LiNaNbO<sub>6</sub>Ru (Pc)
functional: HSE06 hybrid DFT
calculated least direct gap: 2.06 eV

CTh (Cmcm)
functional: r2SCAN meta-GGA
remark: the magnetic order is undecided
net magnetic moment: 0.19 μB/atom

Cd2Mn3O8 (C2/m)
functional: r2SCAN meta-GGA
density: 5.90 g/cm³
energy above competing phases: -39 meV/atom
cohesive energy: 4.51 eV/atom

As<sub>2</sub>SeY<sub>2</sub>Zn (I4/mmm)
functional: r²SCAN+rVV10
net magnetic moment: 0.00 μB/atom